First-principles data

gaseous Zr(SiH3)Cl3 (name: trichloro(silyl)zirconium) was studied in binary-encounter-Bethe (BEB) theory on G0W0 levels//ωB97X-D3(BJ) (remark: not checked against measurements), where its total electron-impact ionization cross section at 70 eV equals 19.1 Å², its total electron-impact ionization cross section at 100 eV equals 18.1 Å², its total electron-impact ionization cross section at 200 eV equals 13.8 Å², its total electron-impact ionization cross section at 500 eV equals 7.83 Å² and its total electron-impact ionization cross section at 1000 eV equals 4.68 Å². Within binary-encounter-Bethe (BEB) theory on G0W0 levels//ωB97X-D3(BJ), gaseous Rh(OH)2 (name: dihydroxorhodium) (remark: not checked against measurements) is found to have a total electron-impact ionization cross section at 70 eV of 10.4 Å², a total electron-impact ionization cross section at 100 eV of 10.5 Å², a total electron-impact ionization cross section at 200 eV of 8.82 Å², a total electron-impact ionization cross section at 500 eV of 5.47 Å² and a total electron-impact ionization cross section at 1000 eV of 3.39 Å².